Simulation summary

When Pt4NiSr2Sb3 (P-4m2) is calculated with r2SCAN meta-GGA, the PDOS(EF) of strontium 4d orbitals per eV per atom of Sr is 0.36, the PDOS(EF) of nickel 3d orbitals per eV per atom of Ni is 1.24, the PDOS(EF) of platinum 5d orbitals per eV per atom of Pt is 0.34, the PDOS(EF) of antimony 5s orbitals per eV per atom of Sb is 0.045 and the PDOS(EF) of antimony 5p orbitals per eV per atom of Sb is 0.42. When Mn4Pd5Au (C2/m) is calculated with r2SCAN meta-GGA, the PDOS(EF) of manganese 3d orbitals per eV per atom of Mn is 0.10, the PDOS(EF) of palladium 4d orbitals per eV per atom of Pd is 0.085 and the PDOS(EF) of gold 5d orbitals per eV per atom of Au is 0.033. We ran r2SCAN meta-GGA on Pd2Ir2La3Ge4 (Immm) and found that its PDOS(EF) of lanthanum 5d orbitals per eV per atom of La is 0.87, its PDOS(EF) of lanthanum 4f orbitals per eV per atom of La is 0.092, its PDOS(EF) of iridium 5d orbitals per eV per atom of Ir is 0.31, its PDOS(EF) of palladium 4d orbitals per eV per atom of Pd is 0.21, its PDOS(EF) of germanium 4s orbitals per eV per atom of Ge is 0.017 and its PDOS(EF) of germanium 4p orbitals per eV per atom of Ge is 0.43. When Sn4Pt3MnBa2 (P-4m2) is calculated with r2SCAN meta-GGA, the PDOS(EF) of barium 5d orbitals per eV per atom of Ba is 0.43, the PDOS(EF) of manganese 3d orbitals per eV per atom of Mn is 0.39, the PDOS(EF) of platinum 5d orbitals per eV per atom of Pt is 0.26, the PDOS(EF) of tin 5s orbitals per eV per atom of Sn is 0.035 and the PDOS(EF) of tin 5p orbitals per eV per atom of Sn is 0.49.